Simulation summary

compound, symmetry, functional, result
GdScF6, R-3, r2SCAN+rVV10, net magnetic moment μ 0.88 μB per atom
LiCuMnS2, Fdd2, r2SCAN, V/N 17.7 Å3/atom